{"formula": "Ba₂Bi₂Sn", "sg": "Cmc2₁, #36", "case": "(100) facet, 9.4 Å thick", "xc": "r2SCAN+rVV10", "surface energy [J/m²]": 0.6}
{"formula": "Ag₅Al₃", "sg": "R3m, #160", "case": "(112̄0) facet, 4.4 Å thick", "xc": "SevenNet-0 (machine-learned potential)", "remark": "doubtful: the cells may differ in a second way, such as a distortion that only some of them made, so their differences needn't come from the stated change", "surface energy [J/m²]": 0.9}
{"formula": "Mg7In2", "sg": "P-31m", "case": "(11-20) surface, 5.5 Å film", "xc": "HSE06", "remark": "doubtful: it includes the strain energy of another functional's geometry", "surface energy [J/m²]": 0.6}
{"formula": "OZr₂", "sg": "P3̄m1, #164", "case": "(112̄0) facet, 8.2 Å thick", "xc": "HSE06", "remark": "doubtful: it includes the strain energy of another functional's geometry", "surface energy [J/m²]": 1.9}
{"formula": "Ga₂Pd₂YZn", "sg": "P3̄m1, #164", "case": "(112̄0) facet, 8.5 Å thick", "xc": "r2SCAN+SOC", "remark": "doubtful: it includes the strain energy of another functional's geometry", "surface energy [J/m²]": 1.3}
{"formula": "Ag₂Pd₃Sn", "sg": "P2/m, #10", "case": "(001) facet, 20.8 Å thick", "xc": "r2SCAN+SOC", "remark": "doubtful: it includes the strain energy of another functional's geometry", "surface energy [J/m²]": 1.0}
{"formula": "Cu₅Mg", "sg": "C2/m, #12", "case": "(100) facet, 7.8 Å thick", "xc": "PET-OMAD-S (machine-learned potential)", "surface energy [J/m²]": 1.8}
{"formula": "CdZn3S4", "sg": "Pmn21", "case": "(010) surface, 13.4 Å film", "xc": "LDA", "surface energy [J/m²]": 0.7}
{"formula": "Ba₈Ca", "sg": "I4/mmm, #139", "case": "(100) facet, 6.4 Å thick", "xc": "PBEsol", "surface energy [J/m²]": 0.4}
{"formula": "Sc4RuZnGa2", "sg": "R-3m", "case": "(10-10) surface, 4.0 Å film", "xc": "r2SCAN+SOC", "remark": "doubtful: it includes the strain energy of another functional's geometry", "surface energy [J/m²]": 1.6}
{"formula": "CoCuNi", "sg": "P4mm, #99", "case": "(110) facet, 6.9 Å thick", "xc": "PBEsol", "surface energy [J/m²]": 2.5}
{"formula": "Br₃CsMg", "sg": "P6₃/mmc, #194", "case": "(101̄0) facet, 13.1 Å thick", "xc": "LAK", "remark": "doubtful: it includes the strain energy of another functional's geometry", "surface energy [J/m²]": 0.1}
{"formula": "FMnO₃Sr₂", "sg": "P4/nmm, #129", "case": "(100) facet, 3.8 Å thick", "xc": "HSE12s", "remark": "not the ground state; doubtful: it includes the strain energy of another functional's geometry", "surface energy [J/m²]": 0.8}
{"formula": "NbCoGe", "sg": "P63mc", "case": "(11-20) surface, 6.0 Å film", "xc": "PBEsol", "surface energy [J/m²]": 2.6}
{"formula": "AlCCrZr", "sg": "P6̄m2, #187", "case": "(112̄0) facet, 7.7 Å thick", "xc": "BEEF-vdW", "remark": "doubtful: it includes the strain energy of another functional's geometry", "surface energy [J/m²]": 1.8}
{"formula": "CsFH₂Na₂", "sg": "Immm, #71", "case": "(010) facet, 9.2 Å thick", "xc": "PBEsol", "surface energy [J/m²]": 0.2}